First-principles data

With LDA, we obtain for the (111) surface of L12 ScIr₃ (11.2-Å-thick slab) (remark: doubtful: it includes the strain energy of another functional's geometry) a surface formation energy of 2.5 J/m².